First-principles data

| Compound | Theory | Remark | Result |
|---|---|---|---|
| LaNi in contact with a-HfSiO4 | r2SCAN | a learned potential made the glass | electrode work function (WF) after interface cleavage 2.56 eV; unrelaxed work of adhesion 2.20 J m⁻² |
| MoTa in contact with a-HfO2 | r2SCAN | a learned potential made the glass | electrode work function (WF) after interface cleavage 4.04 eV; unrelaxed work of adhesion 2.98 J m⁻² |
| Ir3Hf in contact with a-HfO2 | r2SCAN | a learned potential made the glass | electrode work function (WF) after interface cleavage 4.11 eV; unrelaxed work of adhesion 2.87 J m⁻² |
| Re3Ti on amorphous ZrO2 | r2SCAN | a learned potential made the glass | electrode work function (WF) after interface cleavage 3.84 eV; unrelaxed work of adhesion 3.64 J m⁻² |
| HfTa in contact with a-HfO2 | r2SCAN | a learned potential made the glass | electrode work function (WF) after interface cleavage 3.63 eV; unrelaxed work of adhesion 3.65 J m⁻² |
| Pd3Hf in contact with a-HfO2 | r2SCAN | a learned potential made the glass | electrode work function (WF) after interface cleavage 4.20 eV; unrelaxed work of adhesion 1.96 J m⁻² |
| AuOs in contact with a-Al2O3 | r2SCAN | a learned potential made the glass | electrode work function (WF) after interface cleavage 4.89 eV; unrelaxed work of adhesion 0.497 J m⁻² |
| W in contact with a-Al2O3 | r2SCAN | a learned potential made the glass | electrode work function (WF) after interface cleavage 4.41 eV; unrelaxed work of adhesion 2.44 J m⁻² |
| Au3Ti in contact with a-ZrO2 | r2SCAN | a learned potential made the glass | electrode work function (WF) after interface cleavage 4.09 eV; unrelaxed work of adhesion 2.01 J m⁻² |
| CaRu in contact with a-Al2O3 | r2SCAN | a learned potential made the glass | electrode work function (WF) after interface cleavage 2.71 eV; unrelaxed work of adhesion 2.08 J m⁻² |
| HfNi in contact with a-ZrO2 | r2SCAN | a learned potential made the glass | electrode work function (WF) after interface cleavage 3.73 eV; unrelaxed work of adhesion 3.71 J m⁻² |
| Ir3Au in contact with a-HfSiO4 | r2SCAN | a learned potential made the glass | electrode work function (WF) after interface cleavage 4.94 eV; unrelaxed work of adhesion 0.565 J m⁻² |
| Sr3Au on amorphous ZrO2 | r2SCAN | a learned potential made the glass | electrode work function (WF) after interface cleavage 2.60 eV |
| AlBa in contact with a-Al2O3 | r2SCAN | a learned potential made the glass | electrode work function (WF) after interface cleavage 2.28 eV; unrelaxed work of adhesion 1.75 J m⁻² |
| La in contact with a-HfSiO4 | r2SCAN | a learned potential made the glass | electrode work function (WF) after interface cleavage 2.68 eV |
| Pt3Tl in contact with a-HfO2 | r2SCAN | a learned potential made the glass | electrode work function (WF) after interface cleavage 4.46 eV; unrelaxed work of adhesion 0.704 J m⁻² |
| Al3Hf in contact with a-ZrO2 | r2SCAN | a learned potential made the glass | electrode work function (WF) after interface cleavage 4.03 eV; unrelaxed work of adhesion 2.22 J m⁻² |
| Ba3Ir in contact with a-HfO2 | r2SCAN | a learned potential made the glass | electrode work function (WF) after interface cleavage 2.31 eV |
| PtV in contact with a-ZrO2 | r2SCAN | a learned potential made the glass | electrode work function (WF) after interface cleavage 4.16 eV; unrelaxed work of adhesion 2.98 J m⁻² |
| PtTi in contact with a-HfSiO4 | r2SCAN | a learned potential made the glass | electrode work function (WF) after interface cleavage 3.54 eV; unrelaxed work of adhesion 2.16 J m⁻² |
| Ru3Ti on amorphous Al2O3 | r2SCAN | a learned potential made the glass | electrode work function (WF) after interface cleavage 3.96 eV; unrelaxed work of adhesion 2.38 J m⁻² |
| AlZn in contact with a-Al2O3 | r2SCAN | a learned potential made the glass | electrode work function (WF) after interface cleavage 4.13 eV; unrelaxed work of adhesion 1.29 J m⁻² |
| PtZr in contact with a-Al2O3 | r2SCAN | a learned potential made the glass | electrode work function (WF) after interface cleavage 3.36 eV; unrelaxed work of adhesion 2.88 J m⁻² |
| PbW in contact with a-Al2O3 | r2SCAN | a learned potential made the glass | electrode work function (WF) after interface cleavage 3.95 eV; unrelaxed work of adhesion 0.253 J m⁻² |